{"formula": "Mn3FeSb4", "sg": "Cmce", "case": "transition: Curie", "xc": "PBE force theorem", "force-theorem Weiss temperature [K]": 526, "width of the magnon spectrum from force-theorem calculations [meV]": 203}